First-principles data

* unsupported ultrathin film of rutile-phase SnO2 (P42/mnm) consisting of 6 cation planes parallel to (110), 1 Zn_Sn and 1 V_O in a bare 2×1 cell of 43 Å², dopants in the first subsurface cation layer: one-shot HSE06 on r2SCAN+rVV10 orbitals and geometries (remark: the same calculation in r2SCAN+rVV10 missed its lab check) E_seg, energy with the dopant at the segregated site minus that with it at the film center -0.091 eV per Zn
* free-standing (001) slab of monoclinic (P21/c) Hf0.5Zr0.5O2 with 6 cation layers, alternate Hf and Zr planes, 2×1 cell, no passivation, 1 Zn for Hf and 1 V_O per 53 Å² of cell area, dopants in the topmost cation layer of the face with the lower vacuum level before doping: PBEsol on r2SCAN+rVV10 geometries (remark: the same calculation in r2SCAN+rVV10 missed its lab check) E_seg, energy with the dopant at the segregated site minus that with it at the film center -1.819 eV per Zn